Computed values

Formula & System & Theory & Remark & Result \\
\hline
CH$_2$CNH(a) → CH$_2$CN(a) + H(a) on HfN(100)-Hf/N & - & rev-vdW-DF2 & - & TS N···H distance (bond cleavage) 1.38 angstrom; TS imaginary mode frequency with a frozen slab (absolute value) 1034 cm⁻¹; net charge on the adsorbate at the saddle point (Bader partitioning) -1.17 e; ΔE$_{ZPE}$‡ for the forward reaction -0.19 eV \\
SiHMe3 adsorbed on bare In0.5Ga0.5As(110) & molecular adsorbate, areal density 0.69 nm⁻² & HSE06-D3//r²SCAN+rVV10 & the same calculation in r2SCAN+rVV10 missed its lab check; the alloy is an ordered stand-in & adsorption energy (negative if bound) -0.83 eV \\